{"formula": "NbSbBr", "sg": "P-6m2, no. 187", "xc": "DFT-PBE", "remark": "doubtful: it includes the strain energy of another functional's geometry", "formation enthalpy [eV per atom]": -0.30}
{"formula": "MgZn2O3", "sg": "C2, no. 5", "xc": "SevenNet-l3i5 (machine-learned potential)", "formation enthalpy [eV per atom]": -1.83}